Calculated properties

monoclinic InGaZnO4 (space group P2/m, no. 10), Li(Zn)–Vac(In) center, with its cations ordered, on the In site with 6 O neighbours at a mean 2.19 Å, net spin 2 μB at charge -2 and 1 μB at charge -3 / r²SCAN (remark: one charge is never the lowest (negative U); the pair isn't bound at some charges; from an extrapolated curve; such barriers missed their lab check, and real ones can be far lower) / classical electron capture barrier at charge -2 from the configuration coordinate diagram 0.16 eV / Marcus activation energy for electron capture by the defect in charge state -2 0.31 eV / classical hole-capture energy barrier from the crossing of the configuration-coordinate curves, initial charge -3 0.06 eV / Marcus-theory energy barrier to hole capture, initial charge -3 0.02 eV
otherwise H-covered 3C-SiC(001)-2×1, band of the C-C stretch of CH bonded to C and Si (one mode per cell) at the reacting site after the step C2H2(g) → C2H2* (at the two atoms of one dimer (bare Si and bare Si)), 1.5 nm² cell / r²SCAN+rVV10 (remark: the product may have lower forms) / ν̃_harm 1472 1/cm / harmonic frequency with H replaced by D 1443 1/cm
hexagonal LaNiZn (space group P-62m, no. 189), r2SCAN structure / r²SCAN + Boltzmann transport with a constant mean free path (remark: this method missed its lab check; the bands' parts of the mean Hall coefficient nearly cancel, so unequal scattering could change even its sign) / ordinary Hall coefficient for B ∥ a and ωcτ ≪ 1 at 295 K (RH < 0 for electrons) -1.62 ×10⁻¹⁰ m³/C / RH (ordinary, B → 0, B ∥ c, T = 295 K, negative if electron-like) 2.29 ×10⁻¹⁰ m³/C / ordinary Hall effect (OHE) coefficient averaged over orientations at 295 K (weak field, negative for electrons) -0.316 ×10⁻¹⁰ m³/C
chd adsorbed on Al-terminated RuAl(100), chd: 1,3-cyclohexadiene / optB88-vdW//rev-vdW-DF2 (remark: the same calculation in rev-vdW-DF2 missed its lab check on binding energies) / harmonic-oscillator adsorption free energy at 10 Pa, 200 °C -0.44 eV / harmonic-oscillator adsorption free energy at 10 Pa, 300 °C -0.16 eV / harmonic-oscillator adsorption free energy at 10 Pa, 400 °C 0.13 eV
monoclinic HfO2, Li(Hf) center, net spin 1 μB at charge 0 and 0 μB at charge -1 / DD-r²SCAN + one-dimensional multiphonon theory with HSE06 coupling (remark: the host also self-traps holes; from an extrapolated curve; near or past the s-wave limit, so it only shows fast capture; such values missed their lab check badly, and real capture can be far faster) / direct non-radiative multiphonon capture cross-section for holes at room temperature, defect initially in charge state -1 4e-13 cm²
gas-phase reaction GaCl3(NH2Me) → GaCl3 + MeNH2 / PBE0-D3(BJ) (remark: this method missed its lab check) / bond dissociation enthalpy at 298 K 145.8 kJ/mol / reaction entropy at a temperature of 298 K and a pressure of 1 bar 153 J/(mol K)
an isolated pair of neutral Ar and Y atoms, lowest electronic state found, relative to the separate atoms / scalar-relativistic r²SCAN (remark: not checked against measurements) / E_int at R = 3.25 Å 0.087 eV / E_int at R = 3.5 Å 0.045 eV
bare Mo(110), diethylzinc adsorbed, 1.12 nm² cell / transition-state theory on optB88-vdW//r²SCAN+rVV10 (remark: not checked against measurements) / Arrhenius activation energy for molecular desorption (250 °C) 1.64 eV / base-10 logarithm of the rate constant for desorption of the intact molecule in s⁻¹ at 150 °C -2.4 / base-10 logarithm of the rate constant for desorption of the intact molecule in s⁻¹ at 250 °C 1.4 / base-10 logarithm of the rate constant for desorption of the intact molecule in s⁻¹ at 350 °C 3.9 / base-10 logarithm of the rate constant for desorption of the intact molecule in s⁻¹ at 450 °C 5.7
silicon-doped GaAs (F-43m) with a dopant concentration of 8.1×10²⁰ atoms/cm³ (3.7% of the arsenic replaced), periodic array of neutral dopants, at the undoped r2SCAN lattice, site symmetry -43m / r²SCAN (remark: not checked against measurements) / ⟨dNN⟩ around Si 2.382 Å / Si offset from the regular lattice position 0.00 Å / mean undoped-host bond length at the substitution site 2.454 Å
amorphous In-Zn-O with In:Zn = 5:1, O atom (bonded to 4 In; 2.66 Å from the defect) at interstitial H (charge -1; as a hydroxyl; nearest metals In at 2.5 Å, In at 2.6 Å, In at 2.6 Å, In at 2.7 Å and In at 3.0 Å) / r²SCAN (remark: such values missed their lab check; a learned potential made the glass; it may ionize in a larger cell; metals trap two of the electrons, and in HSE06 such forms are almost never as stable as charge +1; includes a lasting rearrangement of the glass) / ¹⁷O quadrupole coupling C_Q (eQV_zz/h) -2.47 MHz / asymmetry parameter η of the electric field gradient tensor 0.52
one K atom on free-standing monolayer graphene with a V2 defect singly H-terminated at all 4 rim sites / rev-vdW-DF2 on r²SCAN+rVV10 geometries (remark: the same calculation in r2SCAN+rVV10 missed its lab check) / adsorption energy at the most stable site, relative to the isolated atom (positive = bound) 1.36 eV / relative energy of the permeation transition state (reference: isolated atom) 2.97 eV / energy at the most stable site relative to an adatom on the pristine sheet -0.11 eV / energy difference between the penetration transition state and an adatom on the pristine sheet, positive if the transition state is higher 4.21 eV
amorphous Si3N4 with 4.3 NH2 and 4.3 NH per nm², HfCl4 adsorbed on a full inhibitor layer of trichloro(propyl)silane (bound by Si(nPr)Cl3 + H* → SiC3H7Cl2* + HCl; 2.6 per nm²), less one molecule per cell,, 1.16 nm² cell / transition-state theory on HSE06-D3(BJ)//r²SCAN+rVV10 (remark: not checked against measurements; one patch of a glass that a learned potential made; the slab has a lower form; with estimated vibrations) / base-10 logarithm of the rate constant for desorption of the intact molecule in s⁻¹ at 150 °C 11.0 / base-10 logarithm of the rate constant for desorption of the intact molecule in s⁻¹ at 250 °C 12.5
alpha-quartz SiO2 (space group P3221), Pd on Si's site, net spin 0 μB at charge -2 and 1 μB at charge -3 / r²SCAN (remark: an unsure charge correction; one charge would lose its carrier to a band; a lower state was found) / mass-weighted atomic displacement between the relaxed -2 and -3 charge states 11.94 amu^½ Å / maximum ionic displacement between the -2 and -3 charge states 1.21 Å
bare a-Al2O3 slab, reaction Al* + 3 HCl(g) + pyridine(g) → Al vacancy holding 3 H + AlCl3(py)(g) (py = pyridine) at a top Al atom (originally bonded to 3 O), 1.11 nm² cell / rev-vdW-DF2//r²SCAN+rVV10 (remark: not checked against measurements; one patch of a glass that a learned potential made) / overall reaction energy per atom removed -3.61 eV
cubic CoSi2 (space group Fm-3m, no. 225), free-standing (100) nanofilm (thickness 1.24 nm), 9 atomic layers, both faces Si-terminated / PBEsol on rescaled r²SCAN geometries / electronic density of states at the Fermi energy, N(EF) 0.491 states/(eV atom)
bare TiN(100) surface, bis(ethylcyclopentadienyl)ruthenium adsorbed on a full inhibitor layer of butanal (bound by butanal → C4H7O* + ½ H2; 5.6 per nm²), 1.78 nm² cell / r²SCAN+rVV10 / minimum interatomic distance between Ru of the adsorbed molecule and H of the inhibitor layer 3.04 Å / precursor Ru height relative to the top of the undisturbed layer (highest heavy atom) 0.5 Å / Q_Bader(adsorbate) 0.02 e
Ge(100)-(2×1), with one H on each dimer atom, inhibitor layer of (dimethylamino)trimethylsilane (bound by SiMe3(NMe2) + H* → SiC3H9* + C2H7N), 1.28 nm² cell / optB88-vdW//r²SCAN+rVV10 (remark: r2SCAN+rVV10 missed its lab check on layers' densities and losses; the full layer is unfavourable at 200 °C and 100 Pa; this layer may not form) / saturation uptake per unit area, until sites run out or further molecules gain over 0.5 eV less than the first 3.1 molecules per nm²
layered hexagonal (held flat) AlN with Ca on 16.7% of the cation sites and Si on 16.7% of the cation sites, stress-free, one quasi-random Al32Ca8Si8N48 cell / HSE06 on r²SCAN+rVV10 geometries (remark: this method missed its lab check) / calculated energy band gap (counting any defect levels) 3.43 eV
an extra Mo atom in phosphosilicate glass with one P to eight Si, charge 0, mean over cells / r²SCAN (remark: the glass is a bond-switching model) / Bader charge on the molybdenum (Mo) atom before migration 2.04 e / M_tot at the migration IS 0 Bohr magnetons / distance between Mo and the closest neighboring atom in the initial configuration for migration 1.74 Å / strain energy of the glass in the initial state of migration 13.25 eV
COOH* dissociation to CO* + OH* on Mo3Si(110)-Si / rev-vdW-DF2 (remark: the saddle is mainly another motion than the bond's breaking) / breaking C-O bond distance at the TS 1.45 Å / imaginary frequency of the transition state (magnitude, rigid slab) 96 1/cm / Bader charge on the adsorbate in the transition state (net) -0.57 e / zero-point energy correction to the forward activation energy -0.05 eV
HBr on a Si0.5Ge0.5(100) slab with Si-bound OH and Ge-bound H on each dimer, on alternating sides of the row, coverage 0.82 per nm², intact / RPBE-D3//r²SCAN+rVV10 (remark: not checked against measurements; one random arrangement of the alloy) / E_slab+ads − E_slab − E_ads,free -0.42 eV
gas-phase ion-pair formation e⁻ + W(C2Me2)(CO)4 → W(CO)4⁻ + MeC≡CMe⁺ + e⁻, C2Me2: 2-butyne / PBE0-D3(BJ)//ωB97X-D3(BJ) (remark: not checked against measurements) / reaction threshold energy from thermochemistry at 0 K 9.61 eV
hydrogenated amorphous silicon nitride (SiN:H) with 20% H (modelled as Si44N62H26), reaction Si-N + H2S → Si-SH + H-N of one molecule with one Si-N bond, at one 1.75 Å bond picked as typical, with the attacked Si bonded to 4 N, and the leaving N to 3 Si at angles of 112° and 124° to the bond / r²SCAN on r²SCAN+rVV10 geometries (remark: barely checked against measurements; the glass is a bond-switching model; other bonds change too; probably about 0.2 eV too low, to judge by coupled cluster on molecules; the attacked bond doesn't fully break) / reaction barrier measured from the free molecule and the empty glass 6.34 eV / activation barrier ΔE‡ referenced to the molecule's most stable precursor state at the bond 5.12 eV
amorphous indium gallium zinc oxide with an atomic ratio of In:Ga:Zn = 5:1:6, O atom (neighbours Zn at 1.95 Å (which has 4 O), Zn at 2.03 Å (4 O), Zn at 2.10 Å (4 O), In at 2.12 Å (4 O); 2.12 Å from the defect) at an O vacancy (charge +2; the missing O was bonded to 2 In and 2 Zn; nearest metals Zn at 2.0 Å, Zn at 2.4 Å, In at 2.4 Å, In at 2.7 Å and Zn at 3.0 Å) / r²SCAN with a full core hole (remark: such values missed their lab check; a learned potential made the glass) / O K-edge onset energy relative to that of the same atom in the defect-free cell -0.04 eV / E_centroid(with defect) − E_centroid(without defect) for the same atom's O K-edge absorption -0.09 eV
aqueous half-reaction [Sn(C2O4)(OH)4]²⁻ + 2 H⁺ + 2 e⁻ ⇌ [Sn(C2O4)(OH)2]²⁻ + 2 H2O, ligand, in any protonation state: oxalate / PBE0-D3(BJ)/SMD//B3LYP-D4 with 12 explicit outer waters (remark: the method's mean absolute error on like measurements is 0.19 V) / standard reduction potential vs. SHE 0.06 V
W_Mo defect 1.2 Å beneath the Si-terminated hexagonal MoSi2(10-11) surface / rev-vdW-DF2 (remark: this method missed its lab check on pure metals) / W-for-Mo substitution energy vs. solid tungsten and molybdenum 0.47 eV / solute segregation energy (zero at the corresponding site 4.6 Å deep, negative where this site is more stable) -0.02 eV
free-standing (001) slab of polar orthorhombic (Pca21) HfO2 with 6 cation layers, polar axis c, 1×2 cell, with 2 × (OH⁻ added on the positive face and H⁺ added on the negative face), doped with 1 Y for Hf and 1 interstitial H per 52 Å² cell, dopants in the outermost cation layer at the polarization's negative face / r²SCAN+rVV10 (remark: not checked against measurements) / average effective coordination number of Y 5.1 / average Y–ligand distance in the first coordination shell 2.246 Å / average Bader charge of Y 2.25 e / shortest Y–H distance 3.21 Å / average change in the vectors between bonded atoms far from any dopant 0.01 Å
Sn(NMe2)4 adsorbed on hydroxylated monoclinic ZrO2(-111), with 4.5 bridging OH per nm², coverage 0.75 per nm², intact / rev-vdW-DF2//r²SCAN+rVV10 (remark: not checked against measurements; a bond of the surface opens) / E_slab+ads − E_slab − E_ads,free -1.78 eV
wurtzite GaN with Mg on 4.17% of the cation sites and Ge on 4.17% of the cation sites, stress-free, one quasi-random Ga44Mg2Ge2N48 cell / r²SCAN+rVV10 / mean Z* of Ga normal to the c axis 2.64 e / average Born effective charge of Ga along the c axis 2.77 e / mean Z* of Mg normal to the c axis 1.86 e / average Born effective charge of Mg along the c axis 1.98 e / mean Z* of Ge normal to the c axis 3.07 e / average Born effective charge of Ge along the c axis 3.18 e
gas-phase reaction Si(CH3)3(OCH(CH2N(CH3)2)(CH3)) → CH3N(CH3)CH2C(CH3)O + SiH(CH3)3 / transition-state theory on ωB97M(2)//PBE0-D3(BJ) with Lindemann falloff (remark: the same calculation in ωB97M-V missed its lab check on main-group rates) / log10 of the rate constant in s⁻¹ at 300 °C in 100 Pa of N2 -13.9
Mn at the Σ9 symmetric tilt grain boundary with [1-10] tilt axis and (114) habit plane in fcc Cu, substituting for Cu on the boundary plane, one solute atom per 1.08 nm² / r²SCAN (remark: this method missed its lab check) / impurity segregation energy with respect to the substitutional position in bulk Cu (negative = attractive) 0.03 eV
wurtzite AlN with O on 12.5% of the anion sites and compensating vacancies on 4.17% of the cation sites, stress-free, Al46N42O6 cell, lowest unconstrained path found for polarization reversal in 48 formula units / HSE06 on r²SCAN+rVV10 geometries (remark: not checked against measurements) / ΔEsw (switching barrier) 76.1 meV per formula unit